First-principles data

Within transition-state theory on HSE06-D3(BJ)//r2SCAN+rVV10, Ge2H6 adsorbed on amorphous SiO2 with 4.1 OH per nm² (1.45 nm² cell) (remark: not checked against measurements; one patch of a glass that a learned potential made; the slab has a lower form) is found to have an Arrhenius parameter E_a of molecular desorption at 250 °C of 0.59 eV, a log10 of the rate constant for non-dissociative desorption in s⁻¹ at 150 °C of 8.6, a log10 of the rate constant for non-dissociative desorption in s⁻¹ at 250 °C of 10.0, a log10 of the rate constant for non-dissociative desorption in s⁻¹ at 350 °C of 10.9 and a log10 of the rate constant for non-dissociative desorption in s⁻¹ at 450 °C of 11.5.
Within transition-state theory on optB88-vdW//r2SCAN+rVV10, tetrakis(tert-butoxo)hafnium adsorbed on a full inhibitor layer of acetylacetone (enol) (bound by Hacac → C5H7O2* + ½ H2; 2.5 per nm²), less one molecule per cell, on clean Ru(0001) surface (lateral cell area: 1.57 nm²) (remark: not checked against measurements; with estimated vibrations) is found to have an Arrhenius parameter E_a of molecular desorption at 250 °C of 1.41 eV, a log10 of the rate constant for non-dissociative desorption in s⁻¹ at 150 °C of 4.0, a log10 of the rate constant for non-dissociative desorption in s⁻¹ at 250 °C of 7.2 and a log10 of the rate constant for non-dissociative desorption in s⁻¹ at 350 °C of 9.4.
H2 adsorbed on amorphous Al2O3 surface with 7.2 OH groups per nm² after Ru(tmm)(CO)3 reacts with O-H* to form O-Ru(CO)3(tmm·H)* (lateral cell area: 1.11 nm²) was studied in transition-state theory on r2SCAN+rVV10 (remark: not checked against measurements; one patch of a glass that a learned potential made; the precursor's own reaction is doubtful; the slab has a lower form), where its Arrhenius parameter E_a of molecular desorption at 250 °C equals 0.02 eV, its log10 of the prefactor of molecular desorption in s⁻¹ at 250 °C equals 13.1, its log10 of the rate constant for non-dissociative desorption in s⁻¹ at 150 °C equals 12.8, its log10 of the rate constant for non-dissociative desorption in s⁻¹ at 250 °C equals 12.8, its log10 of the rate constant for non-dissociative desorption in s⁻¹ at 350 °C equals 12.9 and its log10 of the rate constant for non-dissociative desorption in s⁻¹ at 450 °C equals 12.9.
Within transition-state theory on HSE06-D3(BJ)//r2SCAN+rVV10, H2O adsorbed on a full inhibitor layer of chlorotrimethylsilane (bound by SiMe3Cl + H* → SiC3H9* + HCl; 2.5 per nm²) on OH-terminated amorphous HfO2 (6.7 OH nm⁻²) (lateral cell area: 1.19 nm²) (remark: r2SCAN+rVV10 missed its lab check on layers' densities and losses; one patch of a glass that a learned potential made) is found to have an Arrhenius parameter E_a of molecular desorption at 250 °C of 0.78 eV, a log10 of the rate constant for non-dissociative desorption in s⁻¹ at 150 °C of 7.3, a log10 of the rate constant for non-dissociative desorption in s⁻¹ at 250 °C of 9.1, a log10 of the rate constant for non-dissociative desorption in s⁻¹ at 350 °C of 10.2 and a log10 of the rate constant for non-dissociative desorption in s⁻¹ at 450 °C of 11.1.